Q: What does HSE06 hybrid DFT give for the (001) surface of Ba6As3P (P21/c) (ending in half a plane of Ba2As2 over 2 Ba, from the bulk band edges)?
A: The electron affinity is 1.60 eV.

Q: What does r2SCAN+U give for the (001) surface of Ca2CrNbO6 (P21/c) (ending in Ca2O2 over 2 O, from the bulk band edges)?
A: The electron affinity is 1.24 eV.

Q: What does HSE06 hybrid DFT give for a (1 0 1)-oriented surface of pauflerite (vanadyl sulfate) (O termination above V, from the bulk band edges)?
A: The electron affinity is 5.61 eV.

Q: What does r2SCAN+rVV10 give for the (110) surface of Cu2Ga2Te3Se (C2) (ending in Se over Ga, from the bulk band edges)?
A: The electron affinity is 4.33 eV.

Task: estimate the HSE06 hybrid DFT result for a (11-20)-oriented surface of TlMnAs$_{3}$S$_{6}$ (No. 159) (S termination above As, S, S (out of AsS), As and TlMnS, from the bulk band edges).
Answer: electron affinity 3.80 eV

Q: What does HSE06 hybrid DFT give for a (10-10)-oriented surface of 8H-zinc sulfide (Zn$_{2}$S$_{2}$ termination above Zn$_{3}$S$_{3}$, from the bulk band edges)?
A: The electron affinity is 3.61 eV.
Measurements on ZnS (phase not stated) find an electron affinity of 3.8 eV.

Task: estimate the HSE06 hybrid DFT result for a (1 1 0)-oriented surface of Ca$_{6}$MoO$_{8}$ (No. 139) (Ca$_{2}$MoO$_{4}$ termination above O, from the bulk band edges).
Answer: electron affinity 1.39 eV

Task: estimate the r2SCAN meta-GGA result for the (121) surface of Ca2SiS4 (Pnma) (ending in S over 2 S, from the bulk band edges).
Answer: electron affinity 2.93 eV